{"formula": "SnCl4 adsorbed on bare monoclinic ZrO2(-111)", "case": "coverage 0.75 per nm², intact", "xc": "r2SCAN+rVV10", "adsorption-induced deformation energy of the surface [eV]": 1.31, "E(adsorbate in adsorbed geometry) − E(relaxed free adsorbate) [eV]": 1.83, "interaction energy between the distorted adsorbate and distorted surface [eV]": -5.90, "non-local van der Waals contribution to the adsorption energy [eV]": -0.60, "ΔZPE_ads [eV]": 0.03, "maximum adsorbate vibrational wavenumber (harmonic approximation) [1/cm]": 386}